Simulation summary

compound, symmetry, case, functional, remark, result
La5Se4S(110) surface, #139, film thickness 12.0 Å, mBEEF, -, work function 2.4 eV
Fr4Na3AgS4, #12, -, hybrid DFT (HSE06), -, orientationally averaged effective hole mass (harmonic average) 1.247 m0
Fe2Si3, #164, "substitutional ruthenium impurity at the iron site, 1/18 substitution", DFT-PBEsol, -, substitutional energy 0.4 eV
Zr3VN4, R-3m, "Ti substituting for V, 1 in 4", hybrid DFT (HSE06), doubtful, net magnetic moment of the simulation cell (spin only) 6.202 μB; highest spin moment of any atom 1.875 μB
HgTe (mercuric telluride), #154, "substitutional magnesium impurity at the mercury site, with 8.33% magnesium", hybrid DFT (HSE06), -, length of lattice vector a 4.629 angstrom; lattice constant c 10.41 angstrom; mean distance between the dopant and its 2 nearest neighbours 2.798 angstrom; relative change in mean atomic volume -0.500 %
NaMn3O6, C2/m, "(010) surface, 16.9 Å film", DFT (r2SCAN), -, surface formation energy 1.0 J/m2
pyrochlore gadolinium stannate, -, "substitutional silicon impurity at the tin site, 1/8 substitution", DFT-PBEsol, -, net magnetic moment of the simulation cell (spin only) 56 μB; highest spin moment of any atom 6.856 μB
Co2WSi2, #139, "substitutional niobium impurity at the tungsten site, 1/5 substitution", hybrid DFT (HSE06), -, substitutional energy -2.4 eV
UBiTe, P4/nmm, "(100) surface, 4.3 Å film", DFT (r2SCAN), -, calculated bandgap 0.0 eV
SrSb2(110) surface, #11, film thickness 6.4 Å, optB88-vdW, -, CBM depth below vacuum 4.1 eV
Y3C2(11-20) surface, #166, film thickness 9.0 Å, hybrid DFT (HSE06), -, work function 2.6 eV
LaAl3Si, #107, "neutral aluminum-site vacancy (4-fold site), vs. pure elements, 25 atoms/cell", DFT (r2SCAN), -, defect formation enthalpy ΔHf 0.6 eV
In2AlP3, #21, "neutral phosphorus-site vacancy (next to 1 Al and 3 In), 24-site supercell", DFT (r2SCAN), -, average outward displacement of the defect's nearest neighbors -0.114 angstrom; max. displacement of host atoms 0.518 angstrom
NpAu2Si2, #139, "neutral silicon-site vacancy, 25-site supercell", DFT-PBEsol, -, density of states N(E) averaged over approximately EF ± 0.4 eV 1.531 states/eV per atom; spin polarization P close to the Fermi level 77.40 %; net magnetic moment of the simulation cell (spin only) 19.18 μB; highest spin moment of any atom 3.675 μB
BaSrPt2Ga2(11-20) surface, #164, film thickness 6.5 Å, hybrid DFT (HSE06), doubtful: it includes the strain energy of another functional's geometry, surface formation energy 0.8 J/m2
FeCu2In4, Fmmm, -, DFT-PBEsol, -, V/N 18 Å^3/atom
ZrTiSe4, P2/m, -, SCAN+rVV10, "doubtful: the average over energy may be far from the value at the Fermi level itself, and can even change the other way", density of states N(E) averaged over approximately EF ± 0.4 eV 0.177 states/eV per atom
MoB3 (molybdenum triboride), #166, "substitutional aluminum impurity at the boron site, 1/24 substitution", DFT (r2SCAN), -, density of states N(E) averaged over approximately EF ± 0.4 eV 0.135 states/eV per atom
Pd2Bi, #189, "substitutional silver impurity at the palladium site (13-fold site), 1/18 substitution", optB88-vdW, doubtful: it includes the strain energy of another functional's geometry, substitutional energy 0.2 eV
Cd2Sn3ZnO6, Cm, "neutral Zn interstitial, 24-atom cell", r2SCAN+rVV10, -, calculated widest gap in the density of states around EF 1.059 eV; calculated energy gap between occupied and unoccupied states 1.059 eV
Mg2RhGa, #194, "substitutional silicon impurity at the gallium site, 1/8 substitution", DFT (LDA), doubtful: it includes the strain energy of another functional's geometry, substitutional energy -0.4 eV
Mg2HfZn3, -, "slab cut parallel to the (101) plane, ~12 Å slab cut parallel to {310} of the cubic parent structure, with Li occupying the outermost Mg sites", DFT-PBEsol, -, calculated bandgap 0.0 eV
In4NAs2Sb, Cm, -, BEEF-vdW, -, density of states N(E) averaged over approximately EF ± 0.4 eV 0.140 states/eV per atom
ZnMoO4 (zinc molybdate), #12, "neutral molybdenum-site vacancy (site 2 of 2), vs. pure elements, 24 atoms/cell", DFT-PBEsol, -, defect formation enthalpy ΔHf 10.0 eV